Computed values

[RPA@r2SCAN] TaNbRu (space group Fmm2): energy of mixing ΔE_mix (reference states: Ta2Ru and Nb2Ru, both in space group I4/mmm) = -1.920 meV per atom